We ran r²SCAN on HSE06 geometries on the Nb_{Hf}–F_{i} center in monoclinic HfO2 in P21/c (charge +1, spin 1/2, about C1 symmetry, nucleus: Nb with 7 O at 1.90 to 2.28 Å, part of the defect, 3.88 Å from the atom with the most spin) and found that its atomic spin population (Voronoi partitioning) is 0.000 electrons.
When the N_{O}–H_{i} center in theta-Al2O3 (charge 0, at a 3-fold site of O, Cs symmetry, atom: the defect's N, with 1 H and 3 Al as neighbours) is calculated with r²SCAN, the on-site force constant along the stiffest axis (all other atoms fixed) is 50.9 eV/Å², the middle eigenvalue of the on-site force-constant matrix with all other atoms held fixed is 31.7 eV/Å² and the lowest eigenvalue of the single-atom Hessian (all other atoms frozen) is 18.2 eV/Å².
We ran r²SCAN on Ag3Sn in Pmmn (D0a structure, axes b < c < a, in shear on (010) along [100], other stresses relaxed) and found that its strain energy at 12.1% shear strain is 24.0 meV/atom, its strain energy at 14% shear strain is 29.9 meV/atom and its strain energy at 17.5% shear strain is 40.2 meV/atom.
We ran HISS on interstitial H near the interface of HfSiO4 on Si(001) (0.2 Å into the amorphous HfSiO4 from interface 1, the upper (001) face of Si against HfSiO4, bonded to 1 Hf + 1 Si at charge +1, bonded to 1 Si at charge -1) (remark: one site in one model; one charge is only metastable; includes a wider rearrangement of the stack; its rebonding leaves an atom further out short of a bond; not converged with the cell's size; the same calculation in HSE06 missed its lab check) and found that its energy of the +1/0 charge transition level above the valence-band maximum of silicon is 2.38 eV.